{"formula": "interstitial oxygen close to the interface of SiO2 with the (11-20) face of 4H-SiC", "case": "depth of 0.6 Å in amorphous SiO2 from interface 1, 2 Si neighbor(s) in charge state +2, 2 Si neighbor(s) in charge state -2", "xc": "TASK", "remark": "one site in one model; a metastable level in HSE06; the defect moves or rebonds away from this site; the same calculation in HSE06 missed its lab check", "+2/+1 trap level above the valence band edge of 4H-SiC [eV]": 0.98, "+1/0 trap level above the valence band edge of 4H-SiC [eV]": 0.39}